HSE12s gives SrPtAl (P-62m, No. 189) an average DOS within approximately ±0.2 eV of the Fermi level of 0.386 states/eV per atom.
DFT-PBEsol predicts that alpha-ThSi2-type lanthanum digermanide has an average DOS within approximately ±0.2 eV of the Fermi level of 0.390 states/eV per atom, a directionally averaged bare plasma frequency of 4.432 eV, a Drude ħω_p (ab-plane component) of 4.095 eV, an unscreened plasma frequency along c of 5.038 eV, a mean ρ<sub>0</sub> × λ over crystal directions of 17.07 10⁻¹⁶ Ω m² and an in-plane ρλ product of 18.85 10⁻¹⁶ Ω m².
DFT-HSE06 gives vanadium monohydride (VH) (Cccm, No. 66) (on the lattice of TaH) an average DOS within approximately ±0.2 eV of the Fermi level of 0.247 states/eV per atom and a mean carrier speed at the Fermi energy of 4.982 10⁵ m/s.
v2-sregTM gives V<sub>5</sub>Ni (Cmmm, No. 65) an average DOS within approximately ±0.2 eV of the Fermi level of 1.140 states/eV per atom.